Q: What does PBE0-D3(BJ)/SMD//B3LYP-D4 give for HF-induced Si–C bond scission in Si(OH)$_3$–CH$_3$ (low-k OSG cluster model) in water (A-type (associative) path, +1 explicit H2O, 1 M etchant) (remark: this method missed its lab check)?
A: The G(reactant complex) − G(separated reactants) at 25 °C is 15.7 kJ mol⁻¹, the Gibbs free energy of the first transition state (Si-F bond formation) relative to the separated reactants at 25 °C is 170.8 kJ mol⁻¹, the relative Gibbs energy of the intermediate adduct (25 °C, separated reactants taken as zero) is 149.3 kJ mol⁻¹, the Gibbs energy at 25 °C of the second transition state, where the Si–C bond is cleaved and hydrogen is transferred, referenced to infinitely separated reactants is 160.4 kJ mol⁻¹ and the Gibbs energy ΔG of the post-reactive complex relative to the reactants at infinite separation (25 °C) is -85.2 kJ mol⁻¹.

Task: estimate the r²SCAN result for the Sc$_{Al}$-N$_{i}$ complex in 2H-AlN (charge state +2, C1 symmetry, close to Cs).
Answer: nitrogen–nitrogen bond distance in the defect centre 1.188 Å and total spin moment m$_{spin}$ 1 μ_B

Q: What does HSE give for Ba on Hf's site next to a vacancy of O in monoclinic HfO2 (space group P21/c) (charge -3, spin 1/2, on the O site with 3 Hf at a mean 2.08 Å, about C1 symmetry, nucleus: O with 4 Hf at 2.11 to 2.41 Å, 2.41 Å from the atom with the most spin)?
A: The principal component of A(¹⁷O) with the smallest absolute value is -6.00 MHz, the intermediate-magnitude principal value of the ¹⁷O hyperfine tensor is -6.40 MHz, the principal component of A(¹⁷O) with the largest absolute value is -9.68 MHz and the A$_{iso}$^core(¹⁷O) is 0.70 MHz.

Q: What does RPBE//rev-vdW-DF2 give for the reaction CHCHCHC* → CHCHC* + CH* on Al/Cu-terminated θ-CuAl$_2$(101) (remark: not checked against measurements)?
A: The Δ$_r$E for separately adsorbed species is 0.39 eV.

Task: estimate the r²SCAN result for a Ga atom (bonded to 4 O; 3.18 Å from the defect) at interstitial H (charge +1; as a hydroxyl; nearest metals Zn at 2.3 Å, Zn at 2.4 Å, Ga at 2.8 Å, Zn at 3.1 Å and Ga at 3.2 Å) in a-In–Ga–Zn–O with cation ratio In:Ga:Zn = 1:1:2 (remark: such values missed their lab check; a learned potential made the glass).
Answer: NQCC C_Q for Ga-71 20.1 MHz and asymmetry η$_Q$ of the quadrupole coupling tensor 0.42

Q: What does RPBE on r2SCAN+rVV10 geometries give for a wurtzite Al$_{0.67}$Sc$_{0.33}$N(0001) film sandwiched between Ti-terminated TiN(111) electrodes under short-circuit conditions (8 cation planes thick, ordered alloy with zigzag chains of the rarer cation, rock-salt TiN strained to fit the film, abrupt single-domain model, with 1/3 N removed and 1/3 O added for each outermost cation at its top interface, polarized away from the top interface) (remark: not checked against measurements; the electrode is strained by up to 5.6%)?
A: The out-of-plane electric field E$_z$ inside the film (negative if antiparallel to P) is 7.5 MV/cm.

Q: What does r2SCAN + Kubo-Greenwood on PBEsol geometries give for randomly distributed In_Si substitutional defects in orthorhombic NiSi (space group Pnma) (3.1 defects per 100 lattice sites, i.e. 6% of the Si sublattice, static lattice, directionally averaged) (remark: the extrapolation to zero broadening is over 20% unsure)?
A: The ρ$_0$ is 11.7 μΩ cm and the specific residual resistivity of the defects ρ$_0$/c is 3.7 μΩ cm per % of sites.

Task: estimate the r2SCAN+rVV10 result for an orthorhombic (Pca2_1) HfO$_2$(111) ferroelectric capacitor with Ru(0001) electrodes at zero bias (6 cation planes thick, hcp Ru strained to fit the film, abrupt single-domain model, polarization counted from cubic fluorite, with 1 O added for each outermost cation at its top interface, polarized away from the top interface, at the interface that the polarization points toward) (remark: not checked against measurements).
Answer: O(film)–Ru(electrode) contacts per unit interface area 6.7 per nm², shortest O(film)–Ru(electrode) distance 2.05 Å, mean interfacial bond length between film O and electrode Ru 2.09 Å, Hf(film)–Ru(electrode) contacts per unit interface area 31.2 per nm², shortest Hf(film)–Ru(electrode) distance 2.99 Å and mean interfacial bond length between film Hf and electrode Ru 3.38 Å

Q: What does harmonic transition-state theory on r2SCAN+rVV10//rev-vdW-DF2 give for the reaction SiH3Cl* → SiH3* + Cl* on Ni-terminated δ-Ni2Si(100) (axes b < a < c) precovered with 5.7 Cl per nm² (supercell area of 1.05 nm²) (remark: the same calculation in rev-vdW-DF2 missed its lab check on clean surfaces' barriers; the layer rearranges into a higher form than its reference, and a lower one may exist; the barrier may be too high, as the path starts above the reactants' lowest state)?
A: The log10(k$_1$/s⁻¹), forward step, T = 200 °C is 7.8, the log10(k$_1$/s⁻¹), forward step, T = 300 °C is 8.6 and the log10(k$_1$/s⁻¹), forward step, T = 400 °C is 9.2.

Q: What does r2SCAN on HSE06 geometries give for the Sn$_{Ga}$-V$_{Ga}$ complex in alpha-GaN (charge 0, spin 1, about Cs symmetry, nucleus: Ga with 4 N at 1.92 to 1.95 Å, 1.93 Å from the atom with the most spin, mean of 2 alike) (remark: the isotropic part lacks core polarization; in a test radical the isotropic part was over 25% off the all-electron value)?
A: The Fermi contact term for ⁶⁹Ga is -51.0 MHz and the axial hyperfine coupling constant b of ⁶⁹Ga (with A∥ = a + 2b) is 1.59 MHz.

Q: What does ωB97M-V//ωB97X-D3(BJ) give for the gas-phase ligand exchange MoCp2Cl2 + Si2H6 → MoHCp2Cl + SiH3SiH2Cl (remark: not checked against measurements)?
A: The enthalpy change of the reaction at 298 K is -38.6 kJ mol⁻¹, the ΔG$_r$ at 1 bar and 100 °C is -40.8 kJ mol⁻¹, the ΔG$_r$ at 1 bar and 200 °C is -41.2 kJ mol⁻¹, the ΔG$_r$ at 1 bar and 300 °C is -41.4 kJ mol⁻¹ and the ΔG$_r$ at 1 bar and 400 °C is -41.7 kJ mol⁻¹.

Q: What does PBEsol + non-self-consistent spin-orbit coupling on rescaled r2SCAN geometries give for a free-standing 0.57 nm thick (001) film of TaP (space group I41md) (4 atomic layers, unlike faces with the top one Ta-terminated, with 9 F atoms/nm² adsorbed in an ordered layer on the top face)?
A: The electronic density of states D(E$_F$) per atom of the conducting material is 0.601 states/(eV atom).

Q: What does r²SCAN give for an O atom (bonded to 3 In; 3.83 Å from the defect) at an O vacancy (charge +2; the missing O was bonded to 3 In; nearest metals In at 2.3 Å, In at 2.4 Å, In at 2.8 Å, In at 3.6 Å and In at 3.6 Å) in amorphous In-Ga-Zn oxide (In:Ga:Zn = 4:1:1) (remark: not checked against measurements; a learned potential made the glass; includes a lasting rearrangement of the glass; without the cell's charged background, about 0.2 eV higher per unit of positive charge; with the core hole its sign may differ)?
A: The O 1s XPS binding energy shift (initial-state approximation) referenced to the mean of all O sites in the defect-free film is -0.07 eV and the O 1s binding energy shift in the initial-state approximation, relative to the same atom without the defect is 0.33 eV.

Q: What does r2SCAN+rVV10 give for the etch reaction CuCl(s) + HI(g) → CuI(g) + HCl(g) of bulk CuCl (space group F-43m)?
A: The overall reaction energy per atom removed is 2.22 eV.

Q: What does r2SCAN+rVV10 give for a C atom (in C4H12N2Si; bonded to 3 H and N; C-N 1.49 Å; one of 3 alike) of reacted SiH(NMe2)3 (split into C4H12N2Si (on Ga and O), H (on Ga) and C2H6N (on Ga)) on adsorbate-free β-Ga$_2$O$_3$(010) (adsorbate coverage of 0.73 per nm²) (remark: the surface is metastable, as it has a lower form; other products may be lower)?
A: The d_C-H is 1.09 Å and the height above the topmost non-hydrogen atom of the adsorbate-free surface is 2.2 Å.

Q: What does r2SCAN + harmonic transition-state theory give for Si DB with Si_2O backbonding near the Al$_2$O$_3$/Si(001) interface (0.6 Å into the Si from interface 2, the lower (001) face of Si against Al2O3, total charge 0, reaction: Si• + NH3 → Si-NH2 + H) (remark: one path at one site in one model; the bonds that change differ from those named; the released atom ends up bonded, not free; only H's modes are counted; no tunnelling; not checked against measurements)?
A: The kinetic isotope effect on the reverse rate constant, k$_H$/k$_D$, at 125 °C is 2.0 and the kinetic isotope effect on the reverse rate constant, k$_H$/k$_D$, at 400 °C is 1.6.

Q: What does ωB97M-V//ωB97X-D3(BJ) give for the reaction RuOF$_4$ + CH$_3$CH(CH$_3$)OH → RuO(CH$_3$CH(CH$_3$)O)F$_3$ + HF in the gas phase (remark: this method missed its lab check on transition metals' reaction enthalpies)?
A: The enthalpy change of the reaction at 298 K is -52.9 kJ mol⁻¹, the ΔG$_r$ at 1 bar and 100 °C is -41.6 kJ mol⁻¹, the ΔG$_r$ at 1 bar and 200 °C is -38.3 kJ mol⁻¹, the ΔG$_r$ at 1 bar and 300 °C is -35.0 kJ mol⁻¹ and the ΔG$_r$ at 1 bar and 400 °C is -31.8 kJ mol⁻¹.

Task: estimate the PBEsol ΔSCF on r2SCAN+rVV10 geometries result for a surface Si atom (bonded to 3 Si, and to F of the adsorbate; 2.8 Å below the adsorbate-free surface's top heavy atom) beside reacted NF3 (split into N (on Si) and 3 × F (on Si)) on dimerized Si(100) (2×1) fully covered by NH$_2$/H pairs, one per dimer, with the NH$_2$ groups in line along one side of the row (adsorbate coverage of 0.85 per nm²) (remark: other products may be lower).
Answer: Si 2p3/2 BE (vs. E$_{vac}$ of the adsorbate-free surface, one-point calibration to experiment) 104.36 eV and Si 2p3/2 core-level shift with respect to the substrate line 0.98 eV

Task: estimate the r2SCAN+rVV10 result for the band of the umbrella of CH3 bonded to Si (one mode per cell) at the reacting site after the step SiMe3(NMe2) → SiMe3* + NMe2* on bare W(110) (1.1 nm² cell) (remark: such values missed their lab check in r2SCAN+rVV10; the product may have lower forms).
Answer: harmonic frequency 1229 1/cm and harmonic frequency with H replaced by D 961 1/cm

Q: What does HSE06 on r2SCAN geometries give for an O atom (bonded to 2 In and 2 Ga; to 3 In and 1 Ga without the defect; 2.51 Å from the defect) at interstitial H (charge -1; as a hydroxyl; nearest metals Ga at 2.4 Å, Ga at 2.7 Å, In at 2.7 Å, Ga at 2.8 Å and In at 3.2 Å) in indium gallium oxide (amorphous, 1 In per 5 Ga) (remark: such values missed their lab check; a learned potential made the glass; it may ionize in a larger cell; metals trap two of the electrons, and in HSE06 such forms are almost never as stable as charge +1; the sign means little, as η is near 1)?
A: The ¹⁷O quadrupolar coupling constant C_Q is 1.42 MHz.

Task: estimate the HSE06 on r2SCAN geometries result for cleavage along a (10-10) plane decorated with H interstitials in hexagonal Si$_3$N$_4$ (space group P6$_3$/m) (structure type: β-Si$_3$N$_4$, 9.06 H/nm² = 2 per in-plane primitive cell, net cell charge: 0, interlayer distance at cut: 1.24 Å, termination: Si on both sides) (remark: not checked against measurements; may depend on the slab's thickness).
Answer: relaxed ΔW$_{sep}$ per H atom (bulk-to-surface E$_{seg}$, negative if embrittling) -1.85 eV, relative change in relaxed work of separation with respect to the pure crystal -55.7 % and relaxed work of separation W$_{sep}$ (both surfaces combined) 2.13 J/m²

Q: What does r2SCAN+rVV10 give for initially clean Rh(100) after adsorption of 3.5 Br atoms per nm² (1.15 nm² supercell) (remark: its electronic state is in doubt)?
A: The avg. Bader partial charge prior to modification, surface Rh binding 1 added Br is -0.04 e, the mean QTAIM (Bader) atomic charge of surface Rh in the modified surface, 1 added Br attached is 0.04 e, the d$_{bb}$(Rh–Rh), mean over intact back bonds, before modification, surface Rh bonded to 1 added Br is 2.650 Å and the d$_{bb}$(Rh–Rh), mean over intact back bonds, after modification, surface Rh bonded to 1 added Br is 2.658 Å.

Q: What does r²SCAN give for the 11 O atoms (those within 4 Å of the defect) at interstitial H (charge -1; as H on metal; nearest metals In at 1.9 Å, In at 2.8 Å, In at 2.8 Å, In at 3.1 Å and In at 3.5 Å) in amorphous form of In$_2$O$_3$ (remark: not checked against measurements; a learned potential made the glass; usually not the lowest form at this charge; without the cell's charged background, about 0.2 eV higher per unit of positive charge)?
A: The site-averaged initial-state O 1s CLBE shift relative to the same sites without the defect is -0.07 eV.

Q: What does PBEsol on HSE06 geometries give for an Ir$_{Al}$ center in alpha-Al$_2$O$_3$ (charge +2, spin 1, about C1 symmetry, nucleus: O with 3 Al at 1.88 to 2.04 Å and 1 Ir at 1.95 Å, 1.95 Å from the atom with the most spin)?
A: The isotropic ¹⁷O hyperfine constant A$_{iso}$ is -2.48 MHz, the axial component of the ¹⁷O hyperfine tensor, (A∥ − A$_{iso}$)/2 is -7.87 MHz and the Voronoi spin population of the atom is 0.097 electrons.

Q: What does rev-vdW-DF2 give for the surface dissociation step C$_2$H$_6$* + * → C$_2$H$_5$* + H* on Al/Ru-terminated RuAl(110) (remark: this method missed its lab check)?
A: The E$_{TS}$ − E$_{IS}$, with the adsorbed reactant as initial state is 0.63 eV and the transition-state energy relative to the gas-phase reactant is 0.26 eV.

Q: What does LAK on r2SCAN geometries give for an In atom (bonded to 6 O; 3.00 Å from the defect) at interstitial H (charge +1; as a hydroxyl; nearest metals In at 2.3 Å, In at 2.5 Å, In at 2.8 Å, In at 2.8 Å and In at 2.8 Å) in indium gallium oxide (amorphous, 2 In per 1 Ga) (remark: such values missed their lab check, which had only other elements; a learned potential made the glass)?
A: The ¹¹⁵In NQCC (C_Q) is 189 MHz.

Q: What does HSE give for an In atom (bonded to 5 O at 2.06 to 2.34 Å; 5.3 Å from the defect's centre; 7.0 Å into the amorphous In3GaZn2O8 from the other interface) at an O vacancy with added N (charge +4; spin moment 1 μB; 6.9 Å into the amorphous In3GaZn2O8 from the interface) in a stack of amorphous Al2O3 on amorphous In3GaZn2O8 (remark: one small model of the interface; includes a wider rearrangement of the stack; an unsure alignment; atoms move off their sites)?
A: The q_In (IAO, ground state) is 1.17 e.

Task: estimate the LAK on r2SCAN geometries result for cubic SrTiO$_3$ (Pm-3m) doped with Si on 6.25% of the Ti sites (1.0×10²¹ cm⁻³) (periodically repeated neutral dopants, lattice constants fixed at the undoped r2SCAN values, no SOC) (remark: not checked against measurements).
Answer: calculated energy gap of the pure host crystal 2.494 eV and calculated gap between occupied and unoccupied bands of the doped supercell at the sampled k-points 2.438 eV

Task: estimate the r2SCAN+rVV10 result for a surface Al atom (bonded to 8 Al, and to N of the adsorbate; level with the adsorbate-free surface's top heavy atom; one of 2 alike) beside the adsorbed product of the step N2H4 → NHNH2* + H* (N2H4 dissociates at a bond to H) on pristine Al(111) (adsorbate coverage of 0.91 per nm²) (remark: the product may have lower forms).
Answer: shortest Al–Al bond 2.73 Å, Al-Al bond length (max) 2.91 Å and length of the Al-N bond to the adsorbed species 2.03 Å

Task: estimate the PW6B95-D3(BJ)//ωB97X-D3(BJ) result for the gas-phase ligand exchange Hf(N(CH3)2)3Cp + Al(CH3)3 → Hf(N(CH3)2)2(CH3)Cp + Al(N(CH3)2)(CH3)2 (remark: not checked against measurements).
Answer: enthalpy change of the reaction at 298 K 0.5 kJ mol⁻¹

Q: What does HSE06+rVV10 on r2SCAN+rVV10 geometries give for one Mo atom on free-standing monolayer 1T-SnS2 with one S vacancy in the upper face (remark: the same calculation in r2SCAN+rVV10 missed its lab check; may not be converged)?
A: The relative energy of the permeation transition state (reference: isolated atom) is -3.63 eV and the saddle-point energy for permeation through the sheet, relative to an adatom on the pristine sheet is -0.10 eV.

Task: estimate the LAK on r2SCAN geometries result for an O atom (bonded to 2 Ga and 2 Zn; 3.75 Å from the defect) at interstitial H (charge -1; as a hydroxyl; nearest metals Zn at 2.2 Å, Zn at 2.4 Å, Ga at 2.5 Å, Ga at 3.0 Å and Ga at 3.0 Å) in amorphous Ga-Zn oxide (Ga:Zn = 1:1) (remark: such values missed their lab check; a learned potential made the glass; metals trap two of the electrons; includes a lasting rearrangement of the glass; the sign means little, as η is near 1).
Answer: ¹⁷O quadrupolar coupling constant C_Q -1.93 MHz